DFT results

Q: What does r²SCAN give for BaTiVF7 (Cc)?
A: The volumetric mass density is 4.53 g/cc and the atomization energy per atom is 5.40 eV per atom.